When rhombohedral Ir2Sr3O9 (space group R-3c) is calculated with r2SCAN, the n-type DOS effective mass is 15 m0, the effective conduction band density of states (300 K) is 1.5e+21 per cm³, the separation between the lowest conduction band and the next one of the same spin is 0.00 eV, the m_h* is 3.6 m0, the DOS effective mass m*_DOS (holes) is 11 m0 and the hole effective density of states (Nv) at 300 K is 9e+20 per cm³. When orthorhombic CuHPO3·2H2O (space group P2_12_12_1) is calculated with r2SCAN, the n-type DOS effective mass is 12 m0, the effective conduction band density of states (300 K) is 9.8e+20 per cm³, the separation between the lowest conduction band and the next one of the same spin is 0.00 eV, the m_h* is 9.4 m0, the DOS effective mass m*_DOS (holes) is 13 m0 and the hole effective density of states (Nv) at 300 K is 1.2e+21 per cm³. When BiIn2RuO8 (space group Cmmm) is calculated with r2SCAN, the n-type DOS effective mass is 7.7 m0, the effective conduction band density of states (300 K) is 5.4e+20 per cm³, the separation between the lowest conduction band and the next one of the same spin is 0.38 eV, the m_h* is 6.4 m0, the DOS effective mass m*_DOS (holes) is 8.8 m0 and the hole effective density of states (Nv) at 300 K is 6.6e+20 per cm³. We ran r2SCAN on rhombohedral VSc3Na4Se8 (space group R-3m) and found that its n-type DOS effective mass is 3.5 m0, its effective conduction band density of states (300 K) is 1.7e+20 per cm³, its separation between the lowest conduction band and the next one of the same spin is 0.93 eV, its m_h* is 1.1 m0, its DOS effective mass m*_DOS (holes) is 2.9 m0 and its hole effective density of states (Nv) at 300 K is 1.2e+20 per cm³. We ran r2SCAN on Rb6U2Mo4O21 (space group P-1) and found that its n-type DOS effective mass is 35 m0, its effective conduction band density of states (300 K) is 5.3e+21 per cm³, its ΔE to next CB is 0.00 eV, its DOS effective mass m*_DOS (holes) is 19 m0, its hole effective density of states (Nv) at 300 K is 2e+21 per cm³ and its VB1–VB2 splitting is 0.01 eV. When monoclinic ordered BeI1.5Cl0.5 (space group Cm) is calculated with r2SCAN+rVV10, the n-type DOS effective mass is 1.5 m0, the effective conduction band density of states (300 K) is 4.5e+19 per cm³, the ΔE to next CB is 0.18 eV, the m_h* is 2.6 m0, the DOS effective mass m*_DOS (holes) is 2.7 m0 and the hole effective density of states (Nv) at 300 K is 1.1e+20 per cm³. We ran r2SCAN on tetragonal SnZrO4 (space group I4_1/a) and found that its n-type DOS effective mass is 0.52 m0, its effective conduction band density of states (300 K) is 9.3e+18 per cm³, its ΔE to next CB is 1.07 eV, its m_h* is 3.2 m0, its DOS effective mass m*_DOS (holes) is 6.0 m0 and its hole effective density of states (Nv) at 300 K is 3.7e+20 per cm³. We ran r2SCAN on CuMg2GaSe4 (space group I-42m) and found that its n-type DOS effective mass is 0.17 m0, its effective conduction band density of states (300 K) is 1.8e+18 per cm³, its ΔE to next CB is 1.08 eV, its m_h* is 1.8 m0, its DOS effective mass m*_DOS (holes) is 2.1 m0 and its hole effective density of states (Nv) at 300 K is 7.8e+19 per cm³.